| Crystal | Case | Theory | Remark | Average effective coordination number (ECN) of yttrium atoms | Average Y bond length [angstrom] | avg. Y partial charge (Bader) [e] | Y–Y NN distance [angstrom] | Minimum distance between Y and the oxygen vacancy [angstrom] | Change in bond vectors far from the dopant atoms (mean) [angstrom] |
|---|---|---|---|---|---|---|---|---|---|
| isolated slab with 6 metal-atom layers built from bulk antipolar Pbca HfO<sub>2</sub> in the (001) orientation | 2 Y on Hf sites and 1 O vacancy per 52 Å² cell, dopants in the innermost layers, clean surfaces, indices of the 10.0 × 5.2 × 5.0 Å bulk cell | r2SCAN+rVV10 | not checked against measurements | 6.8 | 2.276 | 2.25 | 4.02 | 2.14 | 0.15 |